Simulation summary

formula, space group, theory, remark, ΔHf [eV atom⁻¹], experiment
Ni₅AgSn₂, "Amm2, No. 38", HSE06 hybrid DFT, doubtful: it includes the strain energy of another functional's geometry, 0.0, -
Au₂CdGeSeSTe₂, "Cm, No. 8", r2SCAN meta-GGA, -, -0.2, -
Ta₂NbWS₆, "R3, No. 146", DFT-LDA, doubtful: it includes the strain energy of another functional's geometry, -1.0, -
CaZn₂WO₆, "R3, No. 146", vdW-DF2, -, -2.4, -
Zr₆CSb, "R-3, No. 148", optB88-vdW, -, -0.4, -
NbTaAl₆, "C2/m, No. 12", SCAN, doubtful: it includes the strain energy of another functional's geometry, -0.4, -
Au₃NbSe₂Te₂, "Cmm2, No. 35", r2SCAN meta-GGA, -, -0.4, -
Zr₂Au₂GaAl, "P-6m2, No. 187", HSE06 hybrid DFT, doubtful: it includes the strain energy of another functional's geometry, -0.6, -
BaCd2O3, Immm, DFT-LDA, -, -1.7, -
Ti₂NbMo₃N₆, "R3, No. 146", r²SCAN+SOC, -, -1.0, -
Sr2CaZn2P4, C2/m, MACE-MPA-0 (machine-learned potential), -, -0.9, -
Zr₄GeC₂As, "P-6m2, No. 187", HSE06 hybrid DFT, -, -1.1, -
Mg7ZnSn4, P-43m, SevenNet-0 (machine-learned potential), -, -0.1, -
As₄SOSe₄, "Cm, No. 8", r²SCAN+D3(BJ), -, -0.2, -
Hf₂AuC, "R3m, No. 160", PET-OMAD-S (machine-learned potential), -, -0.8, -
SnPb₃S₃Se, "Pmmm, No. 47", HSE06 hybrid DFT, -, -0.5, -
orthorhombic lead(II) oxide, -, r2SCAN meta-GGA, doubtful: it includes the strain energy of another functional's geometry, -1.3, "formation enthalpy -217.3 kJ/mol (massicot (yellow), 298.15 K)"
Ti₃TaNb₂W₃Al₃, "Imm2, No. 44", DFT (PBEsol), -, -0.2, -
Cd₂Hg₂SeTe₃, "P3m1, No. 156", r2SCAN meta-GGA, -, -0.4, -
VIr, "Pm-3m, No. 221", WC, -, -0.2, -
Mg5In, P-62m, r2SCAN meta-GGA, -, -0.1, -
LiAgTa₂Se₆, "R3, No. 146", MACE-MPA-0 (machine-learned potential), -, -0.5, -
PtPdAl2, Fm-3m, DFT (PBEsol), -, -1.0, -
PtRhCuAl3, Pmm2, r²SCAN-L, doubtful: it includes the strain energy of another functional's geometry, -0.4, -
RbAgF₂, "R-3m, No. 166", PET-MAD-S 1.6+D3(BJ) (machine-learned potential), -, -2.0, -
SrMg₅, "P6/mmm, No. 191", HSE06 hybrid DFT, -, 0.0, -
V₆Zn₂C, "I4/mmm, No. 139", DFT (PBEsol), -, -0.1, -
KNaCa₂Cl₂Br₄, "Amm2, No. 38", SevenNet-0 (machine-learned potential), -, -2.1, -
Pt₂AgGa₂, "P-3m1, No. 164", rev-vdW-DF2, -, -0.4, -
K₂VMnF₆, "Fm-3m, No. 225", r2SCAN meta-GGA, -, -3.1, -
In2GaAl2As5, Imm2, optB86b-vdW, doubtful: it includes the strain energy of another functional's geometry, -0.3, -
Hf2Ti2O, P-3m1, LAK, -, -1.1, -